Computed values

| Formula | Symmetry | Case | observed | Theory | γ$_{surf}$ [J/m^2] |
|---|---|---|---|---|---|
| α-C2SH (Ca$_{2}$SiO$_{3}$(OH)$_{2}$) | - | (001) surface, terminated by Ca over O | - | r²SCAN | 1.1 |
| La6P3SeS2 | C2/m | (11-2) surface, ending in La6P3SeS2 over La6P3SeS2 | - | r²SCAN+rVV10 | 0.8 |
| chalcopyrite AgGaTe$_{2}$ (110) | - | terminated by Te over AgGa | - | r²SCAN+rVV10 | 0.4 |
| intermetallic Sr$_{2}$Pt$_{3}$AuGa$_{4}$ (112) | P$\bar{4}$m2 | terminated by PtGa over Sr$_{2}$PtAuGa$_{2}$ | - | r²SCAN | 0.9 |
| intermetallic Ag$_{3}$Zn$_{5}$ (110) | Cmmm | terminated by a half-occupied layer of AgZn over Ag | - | r²SCAN | 1.0 |
| TiNiSi-type MnNiGe (210) | - | terminated by Ge over Mn | - | r²SCAN | 1.3 |
| Cd$_{2}$OS (001) | I$\bar{4}$2d | terminated by a half-occupied layer of Cd over OS | - | r²SCAN | 0.8 |
| palladium scandium fluoride PdScF$_{6}$ | P$\bar{1}$ | (010) surface, terminated by F over 2 F | - | r²SCAN | 0.5 |
| intermetallic VRhZn (101) | P4/nmm | terminated by a half-occupied layer of Rh over VZn | - | r²SCAN | 2.4 |
| thulium nickel germanide TmNiGe$_{2}$ | Cmcm | (010) surface, terminated by Ge over Tm | - | r²SCAN | 1.6 |
| Be | P63/mmc | (10-11) surface, ending in Be over Be | Be (hcp, P63/mmc): mean surface energy 1 J/m² | r²SCAN | 1.9 |
| Sc4AsSe4 | I4/m | (110) surface, ending in Se over Sc and Se | - | r²SCAN | 0.9 |